Computed values

- RbAgF2 [R-3m]: r²SCAN+D3(BJ) calculated max. energy gap near E_F 2.993 eV, calculated electronic gap between occupied and empty levels 2.993 eV
- Nb4GeC2Sb [P-6m2], neutral carbon vacancy, 32 atoms/cell: GGA-PBEsol DOS near E_F (about ±0.4 eV) 0.473 states/eV per atom
- Ru2CoCu2Al5 [P4mm], neutral Co-on-Cu antisite (next to 8 Al, 5 Cu and 1 Ru), 40-atom cell, from the pure elements: PET-OMat-S (machine-learned potential) defect formation energy -0.47 eV
- HfV2MoO10 [Pmn2_1], niobium-on-vanadium substitution (site 2 of 2), site fraction 1/4: r²SCAN0 calculated max. energy gap near E_F 4.643 eV, calculated electronic gap between occupied and empty levels 4.643 eV
- LaYRuPd [F-43m], cobalt-on-ruthenium substitution, site fraction 1/8: HISS DOS near E_F (about ±0.4 eV) 0.404 states/eV per atom
- HfPd4In3 [I4/mmm]: HSE (remark: doubtful: it includes the strain energy of another functional's geometry) ΔE_f -0.80 eV/atom
- Hf2Nb2CN2 [Imm2], neutral N vacancy (site 1 of 2), 35-atom cell, from the pure elements: HSE (remark: doubtful: it includes the strain energy of another functional's geometry) defect formation energy 2.61 eV
- ordered ZnS0.75Se0.25 [Cm], bromine-on-sulfur substitution (site 1 of 6), site fraction 1/12: r²SCAN substitution energy 2.28 eV